Computed values

Crystal	Case	Method	Remark	Calculated widest DOS gap near the Fermi level EF [eV]	Calculated energy gap between occupied and unoccupied states [eV]	expt.
zinc(II) selenide	C_Se, dopant: C, 6.25%	r2SCAN	doubtful: the moment doesn't fit the electron count, so bands are partly filled on this k-mesh	1.742	0.000	undoped ZnSe (F-43m): band gap 2.6 eV (300 K)